Simulation summary

BiSbTe3 [R3m], sheet, 1 layer by DFT-LDA -> hole effective mass (harmonic mean over directions) 0.324 mₑ
Li2TaNbO6 [R3] by GGA-PBE -> E_f -2.64 eV atom⁻¹
GeSb2Se2Te2, sheet by GGA-PBEsol -> unit-cell parameter a 4.060 Å, vertical height h between the lowest and highest atoms 10.73 Å
CdCl2-type cadmium bromide [#166] by PET-MAD-S 1.6+D3(BJ) (machine-learned potential) -> mean atomic volume 28.7 Å3/atom
rhombohedral ordered Cd0.5Zn0.5Te [#160], (11-20)-oriented surface, 4.4 Å film by RPBE (remark: doubtful: it includes the strain energy of another functional's geometry) -> surface formation energy 0.13 J m-2
trigonal Au3 Mg2 [#164], lead at the magnesium position (Pb_{Mg}), 16.7% Pb by GGA-PBEsol -> density of states within about 0.4 eV of the Fermi energy 0.332 states/eV per atom
trigonal potassium aluminum molybdate [#164], (10-10)-oriented surface, 4.9 Å film by GGA-PBEsol -> electron affinity χ 5.87 eV
rhombohedral Ba2 Cl1 P1 [#166], (11-20)-oriented surface, 6.9 Å film by r²SCAN -> surface formation energy 0.69 J m-2
trigonal Mg2 N2 Sr1 [#164] by GGA-PBE -> mean atomic volume 14.7 Å3/atom
rhombohedral ordered Hf0.5Zr0.5C [#166], (11-20)-oriented surface, 9.8 Å film by GGA-PBE -> density of states within about 0.2 eV of the Fermi energy 0.330 states/eV per atom
B11 TiCu, (001)-oriented surface, 17.5 Å film by DFT-LDA -> work function φ 4.35 eV
HgZnTe2 [P-4m2] by GGA-PBEsol -> unit-cell parameter a 4.439 Å, length of lattice vector c 6.314 Å
orthorhombic Ge2 Ni1 Pd1 [#31], (100)-oriented surface, 3.5 Å film by r²SCAN -> density of states within about 0.2 eV of the Fermi energy 0.539 states/eV per atom
trigonal magnesium silicon arsenide [#156] by PBEsol+D3(BJ) -> density of states within about 0.2 eV of the Fermi energy 0.247 states/eV per atom, mean Fermi speed 3.083 10⁵ m/s
tetragonal Br1 Cl5 Cs2 Sn1 [#107], (100)-oriented surface, 14.8 Å film by HSE -> calculated electronic band gap 3.65 eV
palladium by WC+SOC (remark: doubtful) -> density of states within about 0.4 eV of the Fermi energy 1.594 states/eV per atom